Computed values

CdSnP2 (R3m), (11-20) surface, 8.5 Å film / PET-OMAD-S (machine-learned potential) / surface energy: 0.56 J m⁻²
PtCuAl4 (Cmme), (110) surface plane, 8.9 Å thick film / PET-OMat-S (machine-learned potential) / surface energy: 1.08 J m⁻²
alpha-cristobalite SiO2 (P43212), (001) surface, 7.0 Å film / PBE (remark: doubtful: it includes the strain energy of another functional's geometry) / surface energy: 1.89 J m⁻² [measured: SiO2 (amorphous): mean surface energy = 0.26 J/m² (siloxane (Si-O-Si) surface)]
L12 FePd3, (111) surface plane, 8.8 Å thick film / PBEsol / surface energy: 1.74 J m⁻²
Sn2SSe (Pmn21), (100) surface, 8.2 Å film / PET-MAD-S 1.6 (machine-learned potential) / surface energy: 0.41 J m⁻²
tetragonal tin monophosphide, (100) surface plane, 11.5 Å thick film / PBEsol / surface energy: 0.71 J m⁻²
InAlSbBi (R3m), (11-20) surface plane, 6.9 Å thick film / SCAN (remark: doubtful: it includes the strain energy of another functional's geometry) / surface energy: 0.51 J m⁻²
Li2NbBiO6 (R-3), (11-20) surface plane, 5.2 Å thick film / BLYP (remark: doubtful: it includes the strain energy of another functional's geometry) / surface energy: 0.63 J m⁻²
aluminium (Fm-3m), (311) surface plane, 6.1 Å thick film / LDA (remark: doubtful: it includes the strain energy of another functional's geometry) / surface energy: 1.21 J m⁻² [measured: Al (Fm-3m): mean surface energy = 0.98 J/m² (solid-vapor surface)]
ε-tantalum mononitride (P-62m), (10-10) surface plane, 15.0 Å thick film / optB88-vdW (remark: doubtful: it includes the strain energy of another functional's geometry) / surface energy: 3.66 J m⁻²
B2 ScAg (Pm-3m), (110) surface plane, 9.6 Å thick film / revPBE (remark: doubtful: it includes the strain energy of another functional's geometry) / surface energy: 1.03 J m⁻²
alpha-tellurium(IV) oxide, (101) surface plane, 8.1 Å thick film / PBEsol / surface energy: 0.38 J m⁻²
tungsten digermanide (I4/mmm), (100) surface plane, 5.0 Å thick film / optB86b-vdW (remark: doubtful: it includes the strain energy of another functional's geometry) / surface energy: 1.87 J m⁻²
Ti3CN2 (Immm), (001) surface plane, 18.0 Å thick film / PET-OMAD-S (machine-learned potential) / surface energy: 2.82 J m⁻²
CoAgSn2 (Pmn2_1), (010) surface plane, 6.9 Å thick film / r²SCAN (remark: doubtful: it includes the strain energy of another functional's geometry) / surface energy: 0.66 J m⁻²
rock-salt PbSe (Fm-3m), (001) surface, 18.3 Å film / PBEsol / surface energy: 0.25 J m⁻²
brookite (titania), (010) surface plane, 9.3 Å thick film / r²SCAN / surface energy: 1.13 J m⁻² [measured: TiO2 (brookite, Pbca): mean surface energy = 1 J/m² (calorimetry)]
B2 KCl (Pm-3m), (110) surface, 16.3 Å film / PBEsol (remark: doubtful: it includes the strain energy of another functional's geometry) / surface energy: 0.22 J m⁻² [measured: KCl (Fm-3m): surface energy = 0.11 J/m² (298 K)]
TlSe-type InTlTe2 (I4/mcm), (101) surface, 10.8 Å film / PBEsol (remark: doubtful: the cells may differ in a second way, such as a distortion that only some of them made, so their differences needn't come from the stated change) / surface energy: -0.17 J m⁻²
Cu2Zn (Cmcm), (001) surface, 5.5 Å film / revPBE+D3(BJ) (remark: doubtful: it includes the strain energy of another functional's geometry) / surface energy: 2.55 J m⁻²
indium(III) fluoride (R-3c), (11-20) surface plane, 13.5 Å thick film / r²SCAN+D4 (remark: doubtful: it includes the strain energy of another functional's geometry) / surface energy: 0.91 J m⁻²
C40 TaSi2 (P6222), (0001) surface, 13.2 Å film / PET-OMAD-S (machine-learned potential) / surface energy: 2.26 J m⁻²
FeCoNi2 (Pmm2), (110) surface plane, 4.1 Å thick film / PBE / surface energy: 1.94 J m⁻²
VWSi4 (Cmmm), (010) surface plane, 11.7 Å thick film / r²SCAN / surface energy: 2.44 J m⁻²
ordered In0.75Al0.25P (P3m1), (11-20) surface plane, 10.2 Å thick film / WC (remark: doubtful: it includes the strain energy of another functional's geometry) / surface energy: 0.64 J m⁻²
ordered In0.5Al0.5N (I-42d), (110) surface plane, 8.3 Å thick film / PBEsol / surface energy: 1.94 J m⁻²
Ga2AlSb3 (Imm2), (100) surface, 4.3 Å film / TPSS (remark: doubtful: it includes the strain energy of another functional's geometry) / surface energy: 0.40 J m⁻²
MoCu2Al (P4/mmm), (110) surface plane, 7.9 Å thick film / PBE / surface energy: 1.63 J m⁻²
TiNiSi4 (R-3m), (11-20) surface plane, 3.6 Å thick film / MACE-MPA-0 (machine-learned potential) / surface energy: 1.44 J m⁻²
cadmium metagermanate (R-3c), (11-20) surface plane, 5.3 Å thick film / LDA / surface energy: 0.87 J m⁻²
zircon (ZrSiO4), (100) surface plane, 9.9 Å thick film / PBEsol / surface energy: 0.97 J m⁻²
ordered Ba0.5Sr0.5 (Cmmm), (010) surface plane, 13.4 Å thick film / PBEsol / surface energy: 0.39 J m⁻²